Simulation summary

According to r²SCAN+rVV10 with HSE06 band edges + a polaron self-interaction correction, N<sub>Te</sub> in cubic ordered Mg<sub>0.75</sub>Cd<sub>0.25</sub>Te in P-43m (atomically ordered alloy) (remark: such peaks were too low in GaN; this method missed its lab check on levels) has a peak emission energy E<sub>em</sub> for electron capture at charge 0 (if radiative) of 1.93 eV.

According to r²SCAN+rVV10 with HSE06 band edges, Sn<sub>As</sub> in tetragonal ordered AlSb<sub>0.5</sub>As<sub>0.5</sub> in P-4m2 (atomically ordered alloy) (remark: such peaks were too low in GaN; this method missed its lab check on levels) has a peak emission energy E<sub>em</sub> for electron capture at charge 0 (if radiative) of 0.73 eV.

At the r²SCAN+rVV10 with HSE06 band edges level, Co<sub>Mg</sub> in tetragonal ordered Mg<sub>0.5</sub>Zn<sub>0.5</sub>Se in P-4m2 (atomically ordered alloy) (remark: such peaks were too low in GaN; this method missed its lab check on levels) shows a peak emission energy E<sub>em</sub> for electron capture at charge +1 (if radiative) of 2.43 eV.

According to r²SCAN+rVV10 with HSE06 band edges, Rh<sub>Al</sub> in cubic ordered AlSb<sub>0.75</sub>As<sub>0.25</sub> in P-43m (atomically ordered alloy) (remark: a lower state may be missing; such peaks were too low in GaN) has a peak emission energy E<sub>em</sub> for electron capture at charge +1 (if radiative) of 0.83 eV.

According to r²SCAN with HSE06 band edges, interstitial Au in MgAl2O4 spinel in Fd-3m (remark: a lower state may be missing; such peaks were too low in GaN) has a free-to-bound emission peak (radiative hole capture, initial q = -1) of 3.68 eV.

At the r²SCAN with HSE06 band edges level, Nb<sub>Zn</sub> in sphalerite ZnSe (remark: such peaks were too low in GaN) shows a peak emission energy E<sub>em</sub> for electron capture at charge +2 (if radiative) of 1.63 eV.

At the r²SCAN with HSE06 band edges level, Au<sub>Al</sub> in monoclinic Al<sub>3</sub>YN<sub>4</sub> in Cm (ordered alloy, Wyckoff position 2a, coordinated by 4 N at an average distance of 1.96 Å) (remark: such peaks were too low in GaN) shows a peak emission energy E<sub>em</sub> for electron capture at charge -1 (if radiative) of 1.30 eV.

According to r²SCAN with HSE06 band edges, Au on Ca's site in CaF2 in Fm-3m (remark: such peaks were too low in GaN; this method missed its lab check on levels) has a peak emission energy E<sub>em</sub> for electron capture at charge 0 (if radiative) of 2.95 eV.

At the r²SCAN with HSE06 band edges level, Pb on Zr's site in ZrSiO4 in I41/amd (remark: may be too deep; a charge may not be stable; such peaks were too low in GaN) shows a free-to-bound emission peak (radiative hole capture, initial q = -1) of 2.50 eV.

According to r²SCAN with HSE06 band edges, Pt<sub>i</sub> in tetragonal TiBaO<sub>3</sub> in P4mm (remark: the perfect host is probably unstable at 0 K; a lower state may be missing; a charge may not be stable; such peaks were too low in GaN) has a peak emission energy E<sub>em</sub> for electron capture at charge +3 (if radiative) of 1.77 eV.

According to r²SCAN with HSE06 band edges, Fe on Zn's site in MgZn7Se8 in F-43m (an ordered alloy, on the 24g site with 4 Se neighbours at a mean 2.46 Å) (remark: such peaks were too low in GaN; this method missed its lab check on levels) has a peak emission energy E<sub>em</sub> for electron capture at charge +1 (if radiative) of 1.45 eV.

According to r²SCAN with HSE06 band edges, Au<sub>Zn</sub> in orthorhombic ordered Mg<sub>0.5</sub>Zn<sub>0.5</sub>O in Pmc2<sub>1</sub> (atomically ordered alloy) (remark: such peaks were too low in GaN; this method missed its lab check on levels) has a free-to-bound emission peak (radiative hole capture, initial q = -1) of 1.54 eV.

At the r²SCAN with HSE06 band edges level, Bi<sub>Ge</sub> in rutile GeO<sub>2</sub> (remark: such peaks were too low in GaN; this method missed its lab check on levels) shows a free-to-bound emission peak (radiative hole capture, initial q = 0) of 1.73 eV.

According to r²SCAN with HSE06 band edges, Br on O's site in wurtzite BeO in P63mc (remark: a charge may not be stable; such peaks were too low in GaN; this method missed its lab check on levels) has a free-to-bound emission peak (radiative hole capture, initial q = 0) of 5.90 eV.

At the r²SCAN with HSE06 band edges level, Pt on Zn's site in MgZn3Se4 in P-43m (an ordered alloy) (remark: such peaks were too low in GaN) shows a free-to-bound emission peak (radiative hole capture, initial q = -1) of 0.96 eV.

According to r²SCAN with HSE06 band edges, C<sub>i</sub> in cubic ordered Ga<sub>0.875</sub>Al<sub>0.125</sub>As in F-43m (atomically ordered alloy) (remark: a lower state may be missing; such peaks were too low in GaN) has a free-to-bound emission peak (radiative hole capture, initial q = -1) of 0.64 eV.

According to r²SCAN with HSE06 band edges, B<sub>P</sub> in cubic ordered In<sub>0.25</sub>Al<sub>0.75</sub>P in P-43m (atomically ordered alloy) (remark: such peaks were too low in GaN) has a free-to-bound emission peak (radiative hole capture, initial q = -2) of 0.99 eV.

At the r²SCAN with HSE06 band edges + a polaron self-interaction correction level, Ca<sub>Al</sub> in alpha-AlF<sub>3</sub> in R-3c (remark: such peaks were too low in GaN; this method missed its lab check on levels) shows a peak emission energy E<sub>em</sub> for electron capture at charge 0 (if radiative) of 4.99 eV.

At the r²SCAN with HSE06 band edges level, interstitial Pt in HfZrO4 in P-1 (an ordered alloy) (remark: a lower state may be missing; such peaks were too low in GaN) shows a free-to-bound emission peak (radiative hole capture, initial q = 0) of 1.45 eV.

At the r²SCAN with HSE06 band edges level, Fe on Ga's site in Ga3AlP4 in P-43m (an ordered alloy) (remark: such peaks were too low in GaN; this method missed its lab check on levels) shows a peak emission energy E<sub>em</sub> for electron capture at charge 0 (if radiative) of 1.09 eV.

According to r²SCAN+rVV10 with HSE06 band edges + a polaron self-interaction correction, Sb on Cd's site in zinc-blende CdTe in F-43m (remark: such peaks were too low in GaN) has a free-to-bound emission peak (radiative hole capture, initial q = 0) of 0.67 eV.

At the r²SCAN with HSE06 band edges level, a Bi dopant on an Al site in ordered In0.25Al0.75As in #215 (chemically ordered alloy) (remark: such peaks were too low in GaN) shows a peak emission energy E<sub>em</sub> for electron capture at charge +1 (if radiative) of 1.09 eV.

According to r²SCAN+rVV10 with HSE06 band edges, Pt<sub>i</sub> in triclinic ordered GeSe<sub>0.25</sub>S<sub>0.75</sub> in P-1 (atomically ordered alloy) (remark: a lower state may be missing; such peaks were too low in GaN) has a peak emission energy E<sub>em</sub> for electron capture at charge +2 (if radiative) of 0.46 eV.

According to r²SCAN+rVV10 with HSE06 band edges, Bi on Ge's site in cristobalite-like GeSe2 in I-42d (remark: a charge may not be stable; such peaks were too low in GaN; this method missed its lab check on levels) has a peak emission energy E<sub>em</sub> for electron capture at charge 0 (if radiative) of 1.09 eV.

At the r²SCAN with HSE06 band edges level, Au on Dy's site in Dy2O3 in Ia-3 (on the 24d site with 6 O neighbours at a mean 2.28 Å) (remark: may be too deep; such peaks were too low in GaN) shows a peak emission energy E<sub>em</sub> for electron capture at charge -1 (if radiative) of 1.45 eV.